{"compound": "AlBiS", "space_group": "C2/m, No. 12", "method": "HSE06+D3(BJ)", "calculated energy gap [eV]": 1.1}
{"compound": "La2YAg", "space_group": "I4/mmm, No. 139", "method": "HSE06 hybrid DFT", "calculated energy gap [eV]": 0.0}